## non-crystalline Ga-Zn oxide of metal composition Ga:Zn = 1:5, Zn atom (with a share of the trapped electrons; neighbours O at 1.91, 2.05 and 2.37 Å; nearest metal Zn at 2.50 Å; 2.4 Å from the defect) at interstitial H (charge -1; as a hydroxyl; nearest metals Zn at 2.3 Å, Zn at 2.4 Å, Ga at 2.5 Å, Zn at 2.5 Å and Zn at 2.6 Å)
LAK ΔSCF on r²SCAN geometries results
remark: not checked against measurements; a learned potential made the glass; it may ionize in a larger cell; metals trap two of the electrons, and in HSE06 such forms are almost never as stable as charge +1; includes a lasting rearrangement of the glass; without the cell's charged background, about 0.2 eV higher per unit of positive charge
core-level Zn 2p binding-energy shift (relative to its element's mean in the defect-free film): -0.20 eV

## low-density a-InGaZnO4 (ρ = 5.53 g/cm³), nearest metal to an H on metal at an O vacancy holding one H (charge +1)
HSE06 ΔSCF on r²SCAN geometries results
remark: not checked against measurements; a learned potential made the glass; without the cell's charged background, about 0.2 eV higher per unit of positive charge; some sites include a lasting rearrangement of the glass
core-level Zn 2p binding-energy shift (relative to its element's mean in the defect-free film, lowest of 4 sites where that is Zn): 0.41 eV
core-level Zn 2p binding-energy shift (relative to its element's mean in the defect-free film, highest of 4 sites where that is Zn): 0.83 eV

## amorphous In-Ga-Zn-O (In:Ga:Zn = 1:3:6), Zn atom (with a share of the trapped electrons; neighbours O at 1.95, 2.00 and 2.02 Å; nearest metal Zn at 2.62 Å; 1.8 Å from the defect) at an O vacancy (charge 0; the missing O was bonded to 4 Zn; nearest metals Zn at 1.6 Å, Zn at 1.7 Å, Zn at 1.8 Å, Zn at 1.9 Å and Zn at 2.7 Å)
HSE06 ΔSCF on r²SCAN geometries results
remark: not checked against measurements; a learned potential made the glass
core-level Zn 2p binding-energy shift (relative to its element's mean in the defect-free film): 0.33 eV

## amorphous In-Ga-Zn-O (In:Ga:Zn = 3:1:2), Zn atom (neighbours O at 1.99, 2.06, 2.09 and 2.44 Å; H at 1.71 Å; nearest metal Zn at 2.85 Å; 1.71 Å from the defect) at interstitial H (charge -1; as H on metal; nearest metals Zn at 1.7 Å, In at 1.9 Å, In at 2.8 Å, Zn at 3.0 Å and Zn at 3.2 Å)
HSE06 ΔSCF on r²SCAN geometries results
remark: not checked against measurements; a learned potential made the glass; usually not the lowest form at this charge; includes a lasting rearrangement of the glass; without the cell's charged background, about 0.2 eV higher per unit of positive charge
core-level Zn 2p binding-energy shift (relative to its element's mean in the defect-free film): 0.55 eV